Computed values

With PBE, we obtain for scheelite-type NaReO4 a density of 5.04 g/cm³, an energy above competing phases of -180 meV/atom and a cohesive energy of 5.43 eV/atom. Experiment gives NaReO4 (I41/a) a density of 5.39 g/cm³.